Computed values

PdAsSe (space group P213) / r²SCAN+rVV10 / crystallographic density D$_{x}$: 7.56 g cm⁻³ / ΔE vs. competing phases: -55 meV per atom / E$_{coh}$: 3.80 eV atom⁻¹ / density of states at the Fermi level: 0.51 per eV per atom; vs observed: PdAsSe (kalungaite, Pa-3): density = 7.59 g/cm³ (calculated from X-ray cell, natural mineral)
N1 Pb1 Sc3 (space group Pm$\bar{3}$m, no. 221), NSP calculation / r²SCAN+rVV10 / crystallographic density D$_{x}$: 6.68 g cm⁻³ / E$_{coh}$: 5.34 eV atom⁻¹ / density of states at the Fermi level: 0.611 per eV per atom
C4 Hf1 Zr4 (space group I4/m, no. 87) / DFT (r2SCAN) / crystallographic density D$_{x}$: 7.54 g cm⁻³ / ΔE vs. competing phases: 37 meV per atom / E$_{coh}$: 7.56 eV atom⁻¹ / density of states at the Fermi level: 0.24 per eV per atom
Cs1 Te3 Y1 Zn1 (space group Cmcm, no. 63) / DFT (r2SCAN) / crystallographic density D$_{x}$: 5.02 g cm⁻³ / ΔE vs. competing phases: -22 meV per atom / E$_{coh}$: 3.50 eV atom⁻¹; vs observed: density = 5.229 g/cm³ (orthorhombic, 153 K, calculated from X-ray cell)
In1 La1 O1 (space group P4/nmm, no. 129) / rev-vdW-DF2 / crystallographic density D$_{x}$: 6.34 g cm⁻³ / ΔE vs. competing phases: 34 meV per atom / density of states at the Fermi level: 0.54 per eV per atom
Al1 Sc2 Si2 (space group P4/mbm, no. 127) / DFT (r2SCAN) / crystallographic density D$_{x}$: 3.32 g cm⁻³ / ΔE vs. competing phases: -25 meV per atom / E$_{coh}$: 4.94 eV atom⁻¹ / density of states at the Fermi level: 0.31 per eV per atom
Ac1 In2 Ir2 (space group P4/nmm, no. 129) / r²SCAN+rVV10 / crystallographic density D$_{x}$: 12.35 g cm⁻³ / ΔE vs. competing phases: 61 meV per atom / E$_{coh}$: 5.35 eV atom⁻¹ / density of states at the Fermi level: 0.41 per eV per atom
Mg3MnTe4 (space group P-43m) / DFT (r2SCAN) / crystallographic density D$_{x}$: 3.98 g cm⁻³ / ΔE vs. competing phases: 12 meV per atom / E$_{coh}$: 3.12 eV atom⁻¹
Ca2 In2 O5 (space group Pnma, no. 62) / DFT (r2SCAN) / crystallographic density D$_{x}$: 5.07 g cm⁻³ / ΔE vs. competing phases: 70 meV per atom / E$_{coh}$: 4.98 eV atom⁻¹
Ta7 W5 (space group Cmmm, no. 65) / DFT (r2SCAN) / crystallographic density D$_{x}$: 17.77 g cm⁻³ / ΔE vs. competing phases: 27 meV per atom / E$_{coh}$: 8.03 eV atom⁻¹ / density of states at the Fermi level: 0.80 per eV per atom
Ge1 Hf1 (space group Pnma, no. 62) / r²SCAN+rVV10 / crystallographic density D$_{x}$: 11.60 g cm⁻³ / ΔE vs. competing phases: 0 meV per atom / E$_{coh}$: 6.10 eV atom⁻¹ / density of states at the Fermi level: 0.16 per eV per atom
Nb1 O12 Sb6 (space group R$\bar{3}$, no. 148) / DFT (r2SCAN) / crystallographic density D$_{x}$: 5.54 g cm⁻³ / ΔE vs. competing phases: 116 meV per atom / E$_{coh}$: 4.52 eV atom⁻¹ / density of states at the Fermi level: 0.39 per eV per atom
A15 Nb3Ga (space group Pm-3n) / DFT (r2SCAN) / crystallographic density D$_{x}$: 8.41 g cm⁻³ / ΔE vs. competing phases: 45 meV per atom / E$_{coh}$: 5.75 eV atom⁻¹ / density of states at the Fermi level: 1.54 per eV per atom
Zr3InH2 (space group P4/mmm) / DFT (r2SCAN) / crystallographic density D$_{x}$: 7.01 g cm⁻³ / ΔE vs. competing phases: 95 meV per atom / E$_{coh}$: 4.43 eV atom⁻¹ / density of states at the Fermi level: 0.42 per eV per atom
B1 Cu2 Ga1 S4 (space group I$\bar{4}$, no. 82) / DFT (r2SCAN) / crystallographic density D$_{x}$: 4.29 g cm⁻³ / ΔE vs. competing phases: 9 meV per atom / E$_{coh}$: 4.15 eV atom⁻¹
Cs2Zr(BO3)2 (space group R-3m) / DFT (r2SCAN) / crystallographic density D$_{x}$: 4.49 g cm⁻³ / ΔE vs. competing phases: -5 meV per atom / E$_{coh}$: 6.11 eV atom⁻¹
C2 Pd1 Ti3 (space group P6$_{3}$/mmc, no. 194) / DFT (r2SCAN) / crystallographic density D$_{x}$: 6.24 g cm⁻³ / ΔE vs. competing phases: 25 meV per atom / E$_{coh}$: 6.42 eV atom⁻¹ / density of states at the Fermi level: 0.62 per eV per atom
As1 Se4 Te1 (space group C2/m, no. 12) / vdW-DF-cx / crystallographic density D$_{x}$: 5.91 g cm⁻³ / ΔE vs. competing phases: 49 meV per atom / density of states at the Fermi level: 0.41 per eV per atom
B1 Ba1 Ru1 (space group P4/nmm, no. 129) / DFT (r2SCAN) / crystallographic density D$_{x}$: 5.36 g cm⁻³ / ΔE vs. competing phases: -4 meV per atom / E$_{coh}$: 5.15 eV atom⁻¹ / density of states at the Fermi level: 0.55 per eV per atom
Cu1 Ga3 P2 Se2 (space group P$\bar{4}$m2, no. 115) / DFT (r2SCAN) / crystallographic density D$_{x}$: 4.87 g cm⁻³ / ΔE vs. competing phases: 8 meV per atom / E$_{coh}$: 3.57 eV atom⁻¹
ScAgAl2 (space group Pnma) / DFT (r2SCAN) / crystallographic density D$_{x}$: 4.79 g cm⁻³ / ΔE vs. competing phases: 20 meV per atom / E$_{coh}$: 3.90 eV atom⁻¹ / density of states at the Fermi level: 0.13 per eV per atom
sudburyite (PdSb) (space group P63/mmc) / DFT (r2SCAN) / crystallographic density D$_{x}$: 9.19 g cm⁻³ / ΔE vs. competing phases: -33 meV per atom / E$_{coh}$: 3.75 eV atom⁻¹ / density of states at the Fermi level: 0.41 per eV per atom; vs observed: density = 9.41 g/cm³ (sudburyite, X-ray density)
Al2 B2 Ba1 O7 (space group R32, no. 155) / rev-vdW-DF2 / crystallographic density D$_{x}$: 3.00 g cm⁻³ / ΔE vs. competing phases: 32 meV per atom
C2 Nb2 Zr1 (space group Immm, no. 71) / DFT (r2SCAN) / crystallographic density D$_{x}$: 7.06 g cm⁻³ / ΔE vs. competing phases: 13 meV per atom / E$_{coh}$: 7.49 eV atom⁻¹ / density of states at the Fermi level: 0.29 per eV per atom
Ca2 O8 Sn3 (space group C2/m, no. 12) / DFT (r2SCAN) / crystallographic density D$_{x}$: 5.20 g cm⁻³ / ΔE vs. competing phases: 17 meV per atom / E$_{coh}$: 5.16 eV atom⁻¹
Pb3Sb8 (space group R-3m) / r²SCAN+rVV10 / crystallographic density D$_{x}$: 7.67 g cm⁻³ / ΔE vs. competing phases: 3 meV per atom / E$_{coh}$: 2.90 eV atom⁻¹ / density of states at the Fermi level: 0.12 per eV per atom
Ta3WTe2S6 (space group Imm2) / vdW-DF3-opt2 / crystallographic density D$_{x}$: 7.81 g cm⁻³ / ΔE vs. competing phases: 69 meV per atom / density of states at the Fermi level: 0.60 per eV per atom
LaCo2Ge2 (space group I4/mmm) / DFT (r2SCAN) / crystallographic density D$_{x}$: 7.69 g cm⁻³ / ΔE vs. competing phases: -13 meV per atom / E$_{coh}$: 4.75 eV atom⁻¹ / density of states at the Fermi level: 0.64 per eV per atom
Ga4 Sb2 Sn1 Te1 (space group I$\bar{4}$2m, no. 121) / r²SCAN+rVV10 / crystallographic density D$_{x}$: 5.51 g cm⁻³ / ΔE vs. competing phases: 21 meV per atom / E$_{coh}$: 3.15 eV atom⁻¹
Mn3FeAl4 (space group P4/mmm) / DFT (r2SCAN) / crystallographic density D$_{x}$: 5.01 g cm⁻³ / ΔE vs. competing phases: 14 meV per atom / E$_{coh}$: 3.89 eV atom⁻¹ / density of states at the Fermi level: 0.48 per eV per atom
Ag$_{3}$PS$_{4}$ (silver thiophosphate) (space group Pmn2$_{1}$, no. 31) / DFT (r2SCAN) / crystallographic density D$_{x}$: 4.67 g cm⁻³ / ΔE vs. competing phases: -21 meV per atom / E$_{coh}$: 3.23 eV atom⁻¹
Hf3GeN2 (space group P63/mmc) / DFT (r2SCAN) / crystallographic density D$_{x}$: 12.66 g cm⁻³ / ΔE vs. competing phases: 97 meV per atom / E$_{coh}$: 6.84 eV atom⁻¹ / density of states at the Fermi level: 0.28 per eV per atom